(001) orthorhombic Au<sub>3</sub>Yb surface [Pmmn], 10.4 Å thick film | MS-PBEl (remark: doubtful) | E<sub>vac</sub> − E<sub>F</sub>: 3.3 eV
Rh2Ge, (100) film, about 11 Å thick, with Au for the outermost Rh | r²SCAN | E<sub>vac</sub> − E<sub>F</sub>: 4.5 eV